Computed values

r2SCAN gives NaF5 (I41/amd, tetragonal) (at 5 gigapascals) an average volume per atom of 11.5 Å³ per atom.